* amorphous MoO<sub>3</sub> with an OH density of 4.1 nm⁻², as a model of native Mo oxide, reaction Ru(tmm)(CO)3 → Ru(tmm)(CO)2* + CO (Ru(tmm)(CO)3 = tricarbonyl(trimethylenemethane)ruthenium) at a full inhibitor layer of bis(dimethylamino)dimethylsilane (bound by SiMe2(NMe2)2 + H* → SiC4H12N* + C2H7N; 2.0 per nm²), less one molecule per cell,, simulation cell cross-section 1.46 nm²: r2SCAN+rVV10 (remark: an unconfirmed saddle; one patch of a glass that a learned potential made) transition-state Ru–O distance (reacting atoms) 2.51 Å, transition-state Ru–C distance (reacting atoms) 2.63 Å
* a-Ta<sub>2</sub>O<sub>5</sub> (4.7 OH/nm²), reaction [C4H10O3P]* + Ru(tmm)(CO)3 → [C4H10O3P]Ru(tmm)(CO)2* + CO (Ru(tmm)(CO)3 = tricarbonyl(trimethylenemethane)ruthenium) at a full inhibitor layer of butylphosphonic acid (bound by BuPO3H2 + OH* → PC4H10O3* + H2O; 4.7 per nm²), less one molecule per cell,, simulation cell cross-section 1.27 nm²: r2SCAN+rVV10 (remark: an unconfirmed saddle; one patch of a glass that a learned potential made; the reference layer relaxed to a lower form; the slab has a lower form) transition-state Ru–O distance (reacting atoms) 2.66 Å, transition-state Ru–C distance (reacting atoms) 2.65 Å
* methylated amorphous SiO<sub>2</sub> with 2.8 Si-CH<sub>3</sub>/nm² and 1.4 OH/nm² (model of SiOCH), reaction Ru(tmm)(CO)3 → Ru(tmm)(CO)2* + CO (Ru(tmm)(CO)3 = tricarbonyl(trimethylenemethane)ruthenium) at a full inhibitor layer of (3-aminopropyl)triethoxysilane (bound by APTES + H* → SiC7H18NO2* + C2H6O; 0.7 per nm²), simulation cell cross-section 1.45 nm²: r2SCAN+rVV10 (remark: one patch of a glass that a learned potential made; the slab may have a lower form) transition-state Ru–O distance (reacting atoms) 2.91 Å, transition-state Ru–C distance (reacting atoms) 3.05 Å
* bare TiN(100) slab, reaction RuO4 → RuO3* + O* at a full inhibitor layer of octylphosphonic acid (bound by OctPO3H2 → PC8H18O3* + ½ H2; 5.0 per nm²), simulation cell cross-section 1.78 nm²: r2SCAN+rVV10 (remark: its electronic state is in doubt; other bonds change too) transition-state Ru–O distance (reacting atoms) 2.44 Å, transition-state O–Ti distance (reacting atoms) 1.87 Å